Calculated properties

* Fe4Co5Ni (space group P4/mmm): DFT (r2SCAN) formation energy from the elements -0.16 eV per atom
* Pd5NiGe2Si (space group Pm): MACE-MPA-0 (machine-learned potential) formation energy from the elements -0.51 eV per atom
* HfNb3S8 (space group Cmmm): DFT-PBE formation energy from the elements -1.07 eV per atom
* NbTaP2 (space group P-6m2): vdW-DF-C09 (remark: doubtful: it includes the strain energy of another functional's geometry) formation energy from the elements -1.02 eV per atom
* InCuNi2Sb (space group P3m1): DFT-PBE (remark: doubtful: it includes the strain energy of another functional's geometry) formation energy from the elements -0.08 eV per atom
* Hf4Ni3PbO12 (space group Pm): PBE+U formation energy from the elements -2.79 eV per atom
* VInO4 (space group I41/a): PW91 formation energy from the elements -2.03 eV per atom
* Pt3Cu6TaTi2 (space group Pmm2): DFT (r2SCAN) formation energy from the elements -0.20 eV per atom
* Al2YLaO6 (space group I-42m): DFT-PBEsol formation energy from the elements -3.43 eV per atom
* Ag3PS3 (space group R3c): DFT-PBEsol formation energy from the elements -0.10 eV per atom
* AlScN2 (space group R-3m): RPBE (remark: doubtful: it includes the strain energy of another functional's geometry) formation energy from the elements -1.51 eV per atom
* GaAgAu4La2 (space group R-3m): DFT-PBE formation energy from the elements -0.62 eV per atom